Calculated properties

Formula, Space group, Case, Functional, Remark, Result
cubic diamond (carbon), -, "sulfur–hydrogen defect pair (S_C–H_i), M_tot = 0 μ_B at q = +1, M_tot = 1 μ_B at q = 0", HSE06 hybrid DFT, -, transition level above valence band (+1/0) 4.04 eV; transition level below conduction band (+1/0) 1.25 eV
"aqueous conversion of [Ag(C2H3O2)2(H2O)]⁻ (T-shaped, singlet, ligand bound by 2 carboxyl O) to [Ag(C2H3O2)2]⁻ (linear, singlet, ligand bound by 2 carboxyl O)", -, "balanced by liquid water; ligand, in any protonation state: acetate", ωB97M-V/SMD//B3LYP-D4 with 12 explicit outer waters and a learned potential's vibrations, not checked against measurements; unsure by about 10 kJ/mol, standard Gibbs energy change at 25 °C 6.0 kJ/mol
"hydroxyl-covered m-HfO2(-111) with terminal OH at 2.3/nm², bridging OH at 2.3/nm² and H2O at 2.3/nm²", -, "Hf atom (bonded to 4 N, and to O of the surface) of intact adsorbed Hf(NMe2)4, at a coverage of 0.76/nm²", HSE06 ΔSCF on r2SCAN+rVV10 geometries, "its lab check passed, but had no case like this; at best metastable, as a reacted form is lower; a bond of the surface opens; less sure for a transition metal in a compound", core-level Hf 4f7/2 binding-energy shift (relative to the substrate's own line) -0.60 eV
monoclinic gallium oxide, -, "iron–sulfur defect pair (Fe_Ga–S_O), charge +2, spin 5/2, on the O site with 3 Ga at a mean 1.91 Å and the Ga site with 6 O at a mean 2.00 Å, about C1 symmetry, nucleus: O with 2 Ga at 1.84 to 1.96 Å and 1 Fe at 1.94 Å, 1.94 Å from the atom with the most spin", r2SCAN on HSE06 geometries, in a test radical the isotropic part was over 25% off the all-electron value, isotropic ¹⁷O hyperfine coupling a -16.1 MHz; axial ¹⁷O hyperfine coupling b (A∥ = a + 2b) -2.41 MHz
gaseous BrNO, -, name: nitrosyl bromide, binary-encounter-Bethe (BEB) theory on G0W0 levels//ωB97X-D3(BJ), not checked against measurements, "electron-impact ionization rate coefficient (Maxwellian electrons, kT = 2 eV) 2.3e-16 m³/s; electron-impact ionization rate coefficient (Maxwellian electrons, kT = 3 eV) 1.9e-15 m³/s; electron-impact ionization rate coefficient (Maxwellian electrons, kT = 5 eV) 1.1e-14 m³/s; electron-impact ionization rate coefficient (Maxwellian electrons, kT = 10 eV) 5.5e-14 m³/s"
Pd2Al3, P-3m1, "unsupported (10-10) film with a thickness of 1.17 nm, made, 10 atomic planes, both outermost planes Al, [0001] transport at 300 K", RPBE on rescaled r2SCAN geometries, not checked against measurements, ballistic conductance per width (Fermi level shifted by -0.2 eV) 4.84 G₀/nm; ballistic conductance per width (Fermi level shifted by -0.1 eV) 4.91 G₀/nm; ballistic conductance per width (Fermi level shifted by +0.1 eV) 5.61 G₀/nm; ballistic conductance per width (Fermi level shifted by +0.2 eV) 5.73 G₀/nm
product complex of the gas-phase protolysis RuCp2 + CH3C(O)OH → Ru(CH3C(O)O)Cp + CpH, -, multiplicity: singlet, r2SCAN-D4//ωB97X-D3(BJ), not checked against measurements, enthalpy at 298 K relative to the separated reactants 68.8 kJ/mol
α-cristobalite SiO2(101) surface with 4.9 single silanol groups/nm², -, "reaction O-Ti(OMe)3* + H2O → O-Ti(OH)(OMe)2* + MeOH (co-reactant's ligand exchange; following O-H* + Ti(OMe)4 → O-Ti(OMe)3* + MeOH; the grafted Ti is bonded to one O and one OH of the surface), A_cell = 1.63 nm²", r2SCAN+rVV10, -, "highest occupied level of the slab (after the step, with any gaseous product gone, relative to vacuum) -7.28 eV; lowest unoccupied level of the slab (after the step, with any gaseous product gone, relative to vacuum) -2.22 eV; change in the cell's outward dipole (after the step, with any gaseous product gone, from the surface before the step) 0.04 e Å"